DFT results

gaseous Fe(cod)⁻, quartet, anion of: (1,5-cyclooctadiene)iron by ωB97X-D3(BJ) (remark: a ground state's spin is unsure; more diffuse functions might bind the anion more) => center-to-ligand d_min(Fe–C) 2.067 Å, largest Fe–C separation between centre and ligand 2.079 Å